Compound	Case	Method	Remark	Initial-state Ga 1s core-level shift (CLS) from the mean Ga binding energy in the defect-free film [eV]	Initial-state ΔBE(Ga 1s) vs. the same atom without the defect [eV]
amorphous phase of InGaZnO4 (3 K/ps quench)	Ga atom (bonded to 4 O; 3.83 Å from the defect) at interstitial H (charge -1; as a hydroxyl; nearest metals Ga at 2.4 Å, Zn at 2.6 Å, Ga at 2.6 Å, In at 2.7 Å and In at 2.9 Å)	r2SCAN meta-GGA	not checked against measurements; a learned potential made the glass; metals trap two of the electrons, and in HSE06 such forms are almost never as stable as charge +1; includes a lasting rearrangement of the glass; without the cell's charged background, about 0.2 eV higher per unit of positive charge; with the core hole its sign may differ	-0.27	-0.24